| compound | case | functional | remark | energy of the highest occupied state referenced to the atom-side vacuum level [eV] | LUMO energy referenced to vacuum at the atom-bearing face [eV] |
|---|---|---|---|---|---|
| one Mn atom on free-standing pristine monolayer h-BN, at 2% biaxial tension | where it lands, in a periodic sheet of 72 atoms | HSE06+rVV10 on r²SCAN+rVV10 geometries | - | -4.63 | -1.51 |
| one V atom on substrate-free monolayer 1H-WSe$_{2}$ with a W-centred vacancy including three of its first-shell Se atoms (cut from the top face) | at its adsorption site for approach from above, sheet supercell of 77 atoms | r²SCAN+rVV10 | - | -5.34 | -4.95 |
| one Pb atom on free-standing monolayer h-BN with a 21.8° tilt boundary of pentagons and heptagons, with N-N bonds | where it lands from above, in a periodic sheet of 96 atoms | HSE06+rVV10 on r²SCAN+rVV10 geometries | the cell has a second, opposite boundary | -5.61 | -2.73 |
| single Hf atom on free-standing ML 1T-HfS$_{2}$ with a top-bottom S vacancy pair at the shortest possible separation | initial adsorption site, periodic layer of 46 atoms per supercell | r²SCAN+rVV10 | - | -4.64 | -4.25 |
| Bi adatom on free-standing O-doped 1H-WS$_{2}$ monolayer (one upper-face S replaced by O) | at its adsorption site for approach from above, sheet supercell of 81 atoms | HSE06+rVV10 on r²SCAN+rVV10 geometries | - | -5.47 | -3.88 |
| one Sr atom on free-standing monolayer 1T-PtS2 with one S vacancy in the upper face | where it lands from above, in a periodic sheet of 47 atoms | HSE06+rVV10 on r²SCAN+rVV10 geometries | - | -5.26 | -4.02 |
| one zirconium atom on an unsupported 1T-phase HfSe$_{2}$ monolayer with one selenium vacancy on the upper side | at its adsorption site for approach from above, sheet supercell of 47 atoms | r²SCAN+rVV10 | - | -4.81 | -4.50 |
| one Ta atom on free-standing monolayer 1H-MoS2 with two S vacancies, one in each face and as close as they can be, at 4% biaxial tension | where it lands, in a periodic sheet of 79 atoms | r²SCAN+rVV10 | - | -5.47 | -4.85 |
| one rhenium atom on an unsupported 1T-phase SnS$_{2}$ monolayer with one sulfur vacancy on the upper side | at its adsorption site for approach from above, sheet supercell of 47 atoms | HSE06+rVV10 on r²SCAN+rVV10 geometries | - | -6.43 | -5.23 |
| one Nb atom on a free-standing InSe monolayer missing one Se atom from its upper face | at its adsorption site for approach from above, sheet supercell of 63 atoms | HSE06+rVV10 on r²SCAN+rVV10 geometries | - | -5.51 | -4.01 |
| one Nb atom on free-standing pristine monolayer 1T-PtS2 | where it lands, in a periodic sheet of 48 atoms | r²SCAN+rVV10 | - | -5.41 | -5.09 |